DFT results

- Y6RuIn2 (No. 157), zirconium on the yttrium site (14-fold site), 1/18 substitution: DFT-LDA average DOS within approximately ±0.4 eV of the Fermi level 1.207 states/eV per atom
- Sc3Zr (No. 12): r²SCAN average DOS within approximately ±0.4 eV of the Fermi level 1.498 states/eV per atom